amorphous Te-Ge-In (40 at.% Ge and 17 at.% In, balance Te); r2SCAN+rVV10 (remark: a learned potential made the glass); constant-volume specific heat (harmonic approximation, 500 K): 0.238 J/(g K); constant-volume specific heat (harmonic approximation, 600 K): 0.239 J/(g K)
amorphous tantalum titanium zirconium oxide (Ta0.73Ti0.19Zr0.08O2.365); r2SCAN+rVV10 (remark: a learned potential made the glass); constant-volume specific heat (harmonic approximation, 500 K): 0.395 J/(g K); constant-volume specific heat (harmonic approximation, 600 K): 0.410 J/(g K)
amorphous tantalum titanium oxide (Ta0.87Ti0.13O2.435); r2SCAN+rVV10 (remark: a learned potential made the glass); constant-volume specific heat (harmonic approximation, 500 K): 0.371 J/(g K); constant-volume specific heat (harmonic approximation, 600 K): 0.385 J/(g K)
amorphous W5SiB4; r²SCAN (remark: a learned potential made the glass); constant-volume specific heat (harmonic approximation, 500 K): 0.228 J/(g K); constant-volume specific heat (harmonic approximation, 600 K): 0.234 J/(g K)
amorphous silicon aluminum boron calcium oxide (Si0.49Al0.17B0.17Ca0.17O1.66); r2SCAN+rVV10 (remark: a learned potential made the glass); constant-volume specific heat (harmonic approximation, 500 K): 0.983 J/(g K); constant-volume specific heat (harmonic approximation, 600 K): 1.04 J/(g K)
amorphous Si68H20N12 at 2.154 g/cm³; r2SCAN+rVV10 (remark: a learned potential made the glass); constant-volume specific heat (harmonic approximation, 500 K): 0.967 J/(g K); constant-volume specific heat (harmonic approximation, 600 K): 1.01 J/(g K)